Calculated properties

amorphous B$_{0.37}$Si$_{0.37}$Al$_{0.26}$O$_{1.69}$ | r²SCAN with HSE06's shift (remark: a learned potential made the glass) | calculated Tauc band gap 7.221 eV | n (λ = 633 nm) 1.482
amorphous Si$_{0.22}$Te$_{0.78}$ | r²SCAN with HSE06's shift (remark: a learned potential made the glass; this method failed a lab check: Tauc gap, between like materials) | calculated Tauc band gap 0.941 eV
amorphous Ti$_{0.5}$Nb$_{0.3}$Ge$_{0.2}$O$_{2.15}$ | r²SCAN with HSE06's shift (remark: a learned potential made the glass) | calculated Tauc band gap 4.231 eV | n (λ = 633 nm) 2.168
amorphous Ge$_{0.28}$As$_{0.23}$Te$_{0.3}$Se$_{0.19}$ | r²SCAN with HSE06's shift (remark: a learned potential made the glass; this method failed a lab check: Tauc gap, between like materials) | calculated Tauc band gap 0.709 eV